First-principles data

a Si dangling bond (backed by three O) near the interface of SiO2 on Si(110), 4.3 Å into the amorphous SiO2 from interface 2, total charge 0, reaction: Si-H + HF → Si-F + H2 / HSE06 hybrid DFT (remark: one path at one site in one model; the reactants have a lower arrangement; not checked against measurements) / barrier for the forward reaction 1.32 eV / reaction energy (negative = exothermic) -1.28 eV
V_O defect in the interface region of a-HfO<sub>2</sub> on a-SiO<sub>2</sub>, 0.6 Å into the amorphous HfO2 from interface 2, total charge 0, reaction: the O vacancy + H2 → 2 H on its cations / HSE06 hybrid DFT (remark: one path at one site in one model; not checked against measurements) / barrier for the forward reaction 0.45 eV / energy of the transition state relative to the final state 2.13 eV / reaction energy (negative = exothermic) -1.69 eV
near-interface Ga dangling bond backed by three N, SiO<sub>2</sub> on the polar faces of GaN, 0.7 Å into the GaN from interface 1, the Ga face, (0001), of GaN against SiO2, total charge 0, reaction: among the atoms of Ga-H + HF, a step that breaks Ga-H and F-H and forms Ga-F, Ga-H and H-H / HISS (remark: one path at one site in one model; a more direct path may be much lower; an end point may not be fully relaxed; the path dips below its start; not checked against measurements) / barrier for the forward reaction 0.20 eV